Calculated properties

crystal & space group & case & method & remark & DOS within ~0.2 eV of E_F [states/eV per atom] & mean carrier speed at the Fermi energy [10⁵ m/s] & spin polarisation of the electronic states near the Fermi level [%] & max. atomic spin moment m_s [μB] & E(ε) − E(0) [meV/atom] & axial stress under uniaxial loading (tensile positive) [GPa] \\
\hline
MnFeCo₂ & P4mm & +1% [100] uniaxial strain & GGA-PBEsol & doubtful & 1.474 & 2.591 & -16.83 & 1.634 & 0.901 & 2.919 \\